Calculated properties

HSE06 predicts that V_S^0 (site 2 of 2) in Sc4SeS3 (space group P63/mmc) (48-atom supercell, elemental reference states) (remark: doubtful: it includes the strain energy of another functional's geometry) has an energy of formation of 4.41 eV.
r2SCAN predicts that Si_Ge^0 in SiGe (space group P4122) (Si-rich limit, 64-atom supercell) has an energy of formation of 0.02 eV.
SevenNet-l3i5 (machine-learned potential) predicts that V_Au^0 (site 3 of 3) in Sr2Au4AgZn3 intermetallic (space group P-4m2) (30-atom supercell, elemental reference states) has an energy of formation of 0.96 eV.
HSE06 predicts that V_Ir^0 (site 4 of 5) in ScHf3Ir12 intermetallic (space group P4/mmm) (32-atom supercell, elemental reference states) (remark: doubtful: it includes the strain energy of another functional's geometry) has an energy of formation of 2.86 eV.